First-principles data

* LaPt4Pd (P6/mmm): GGA-PBEsol energy of formation -0.71 eV per atom